Simulation summary

crystal, case, method, remark, E_vac − EF [eV]
In5Ti2, "film, in (100) orientation,, approximately 10 Å thick, with Ga on the outermost In sites", DFT-HSE06, doubtful, 3.69